Simulation summary

CaSb2 (space group Fddd), substitutional Ga on the Sb site (GaSb) (next to 4 Ca and 8 Sb), 1 in 16 by r²SCAN (remark: doubtful) => density of states within about 0.4 eV of the Fermi level 0.304 states/eV per atom